Calculated properties

With r²SCAN+D3(BJ), we obtain for neutral antisite Te on the Zr sublattice (Te_Zr) in a sheet of ZrTeS4 (simulation box of 36 atoms) an ionization potential of 6.2 eV.
With r²SCAN, we obtain for La8Ag2Al in C2/m a volume of 32 Å³ per atom.